Task: estimate the r²SCAN+rVV10 result for the (110) surface of Sr3Bi2O in Cmcm.
Answer: specific surface energy 0.65 J/m^2